Computed values

According to r²SCAN, MnCoGe [P63mc] has an enthalpy of formation of -0.18 eV atom⁻¹.
According to r²SCAN, ScHfPt6 [P4/mmm] has an enthalpy of formation of -1.15 eV atom⁻¹.
At the HSE06 level, lithium aluminum hydride [P21/c] shows a theoretical energy band gap of 4.70 eV.
According to r²SCAN, MnFeN2 [P-4m2] has a magnetization M of 0.25 μB per atom.